Simulation summary

Within DFT (PBE), a sheet of CrCl3 (+3% biaxial strain in its plane) is found to have a lowest optical phonon at the zone centre (negative if imaginary) of 100.5 cm⁻¹.
Within DFT (r2SCAN), Ba2ZrTiO6 (P4/mmm) (+3% biaxial strain in the (110) plane) is found to have a theoretical smallest direct gap of 2.498 eV.